| Crystal | Case | Theory | Remark | Result |
|---|---|---|---|---|
| an isolated pair of neutral P and W atoms | lowest electronic state found, relative to the separate atoms | scalar-relativistic MP2 | not checked against measurements; lacks spin-orbit coupling, which matters here | interatomic potential at 0.9 Å 192.4 eV; interatomic potential at 1 Å 120.2 eV; interatomic potential at 1.2 Å 48.27 eV; interatomic potential at 1.3 Å 29.96 eV; interatomic potential at 1.4 Å 17.79 eV; interatomic potential at 1.5 Å 9.264 eV |
| gas-phase dissociative electron attachment e⁻ + ScCl2(OiPr) → ScCl2⁻ + OiPr | - | B2GP-PLYP-D3(BJ)//ωB97X-D3(BJ) | not checked against measurements | thermodynamic threshold (T = 0 K) 3.79 eV |
| [Pt(C2O4)(H2O)2] species in an aqueous medium | square planar, singlet, ligand bound by 2 carboxyl O; ligand, in any protonation state: oxalate | ωB97M-V/SMD//B3LYP-D4 with no outer waters | - | ε_HOMO -9.653 eV; lowest unoccupied molecular orbital (LUMO) energy (state may be diffuse) 0.490 eV; continuum solvation free energy ΔG_solv -238.4 kJ/mol; total dipole μ_tot 24.89 D |
| aqueous Ge(SiH3)3-SiH3 + OH⁻ reaction (Ge–Si cleavage, SiGe cluster model) | 3 extra explicit H2O, [etchant] = 1 M, direct route, no adduct | ωB97M-V/SMD//B3LYP-D4 | this method missed its lab check; ωB97M-V's barriers for Ge and SiGe are far above those from measured etch rates | free energy of activation ΔG_act (25 °C, max. rise from reactants or any prior minimum) 133.6 kJ/mol; log10 k (Eyring, per bond, k in s⁻¹, 25 °C, 1 M etchant) -10.6; log k2 (Eyring, per bond, k2 in M⁻¹ s⁻¹, 25 °C, infinite dilution) -10.6 |
| H-covered W(110) at a coverage of 14.2 H atoms/nm², starting from the clean surface | surface unit cell of 0.85 nm² | RPBE//r²SCAN+rVV10 | r2SCAN+rVV10 missed its lab check on level shifts | Φ 4.23 eV; shift in work function (ΔΦ) caused by the surface modification -0.41 eV |
| one Na atom on free-standing monolayer 1H-MoS2 with Re in place of one Mo | at the transition state for passing through | r²SCAN+rVV10 | - | d_min(Na–Mo) 2.80 Å; energy penalty for distorting the sheet 6.79 eV |
| thermal ALD of WSi2 on Si-terminated tetragonal WSi2(112) using WF6 and then SiH3N(CH3)2 | doses: 10 Pa for 2 s then 100 Pa for 10 s, with 5 s purges | a mean-field microkinetic model on rev-vdW-DF2 (worse than guessing on published processes) | this model missed its lab check; some by-products' volatility is assumed; saturation is unsure, as dense layers rebuild the surface; no growth of WSi2, with solid WC favoured; that may be false, as this functional puts deposition too far uphill; not yet steady | net number of Si atoms deposited per unit area per cycle at 100 °C -0.025 atoms/nm²; net number of W atoms deposited per unit area per cycle at 100 °C 0.058 atoms/nm² |
| SiH2(NEt2)2 adsorbed on bare Cu(111) | molecularly adsorbed at 0.67 per nm² | r²SCAN+rVV10 | - | shortest Si(adsorbate)-Cu(surface) bond length 2.34 Å; shortest N(adsorbate)-Cu(surface) bond length 2.24 Å; shortest H(adsorbate)-Cu(surface) bond length 1.64 Å; maximum change in Si–H bond length upon adsorption 0.142 Å; maximum change in Si–N bond length upon adsorption 0.079 Å; maximum change in C–N bond length upon adsorption 0.032 Å |